Simulation summary

| crystal | space group | case | method | remark | result | observed |
|---|---|---|---|---|---|---|
| Au$_{4}$ICl$_{7}$ | P1 | - | HSE | - | calculated E$_{g}$^dir 1.76 eV | - |
| Gd$_{2}$LuPt$_{2}$ | P4/mbm | - | r²SCAN | - | total magnetic moment per atom 0.0 Bohr magnetons per atom | - |
| FeAl6 | Cmcm | - | r²SCAN | - | average volume per atom 15 Å^3/atom | - |
| Be$_{2}$(BH$_{4}$)F$_{3}$ | C2 | - | r2SCAN+rVV10 | - | average volume per atom 10 Å^3/atom | - |
| BaVO$_{3}$ | Pm-3m | double counting: following, kelvin: 600 | PBEsol+DMFT at 600 K | - | minimum of the magnetic-ion character at the VBM and at the CBM (DMFT, 0 if gapless or if the gap is set by a wide band) 0.0 % | - |
| UHTe | P4/nmm | - | GGA-PBE | - | crystal density 10.30 g/cc; formation energy with respect to competing phases -78 meV/atom; cohesive energy of the solid 4.21 eV per atom; electronic DOS g(E$_{F}$) 1.22 per eV per atom | - |
| LaBC$_{5}$ | C222$_{1}$ | - | PET-OMat | - | isochore slope dP/dT at 300 K computed with a machine-learned force field 1.81 MPa/K | - |
| SrSc2O4 | Pnma | - | r²SCAN | - | total magnetic moment per atom 0.0 Bohr magnetons per atom | - |
| yttrium sesquiselenide | C2/m | - | HSE | - | calculated E$_{g}$^dir 2.54 eV; crystal density 4.77 g/cc | Y2Se3 (Fddd): density 5.13 g/cm³ |
| LaGdBi | I4/mmm | - | r²SCAN | - | average volume per atom 33 Å^3/atom | - |
| RbSn$_{2}$Cl$_{5}$ | I4/mcm | - | r2SCAN+rVV10 | - | calculated E$_{g}$^dir 3.33 eV | - |
| Ta$_{3}$Ni$_{2}$C$_{3}$ | P4/nmm | - | r²SCAN | - | heat of formation -0.5 eV per atom | - |
| Tl$_{2}$AgI$_{3}$ | R-3 | - | r2SCAN+rVV10 | - | heat of formation -0.6 eV per atom | - |
| Sr$_{2}$Ni$_{3}$Sb$_{2}$O$_{12}$ | C2/m | - | r²SCAN | - | average volume per atom 13 Å^3/atom | - |
| α-manganese sulphate | - | - | r2SCAN+rVV10 | - | heat of formation -1.8 eV per atom | formation enthalpy -1065.3 kJ/mol (298 K) |
| LiMnSbO$_{4}$ | Imma | - | r2SCAN+U | - | crystal density 5.04 g/cc; formation energy with respect to competing phases 28 meV/atom | - |
| TmMg$_{5}$Tl$_{3}$ | I4mm | - | r²SCAN | - | heat of formation -0.1 eV per atom | - |
| Co3Ru2Br12 | P31m | - | r2SCAN+U | the magnetic order is undecided | total magnetic moment per atom 0.4 Bohr magnetons per atom | - |
| VMn$_{6}$Ge$_{6}$ | Immm | - | r²SCAN | - | maximum atomic magnetic moment μ$_{max}$ 2.52 μB; saturation magnetic polarisation J$_{s}$ 0.70 T; abs(P(E$_{F}$)) 33 %; lowest energy among non-FM spin configurations, referenced to FM -29 meV per magnetic atom | - |
| LaTaF$_{8}$ | Cccm | - | r²SCAN | - | total magnetic moment per atom 0.0 Bohr magnetons per atom | - |
| CaFeC$_{2}$ | Amm2 | - | r²SCAN | - | heat of formation -0.1 eV per atom | - |
| CrCl3 | P63/mcm | - | r2SCAN+U+rVV10 | - | maximum atomic magnetic moment μ$_{max}$ 2.69 μB; saturation magnetic polarisation J$_{s}$ 0.00 T; lowest energy among non-FM spin configurations, referenced to FM -51 meV per magnetic atom | CrCl3 (hexagonal): ordered moment 2.7 μB (for Cr, neutron diffraction); CrCl3 (phase not stated): saturation magnetisation 0.388 T |
| K$_{2}$SnAs$_{2}$ | Ibam | - | r²SCAN | - | crystal density 3.39 g/cc; formation energy with respect to competing phases 4 meV/atom; cohesive energy of the solid 2.68 eV per atom | - |
| LaSeBr | P21/c | - | r2SCAN+rVV10 | - | formation energy with respect to competing phases 17 meV/atom | - |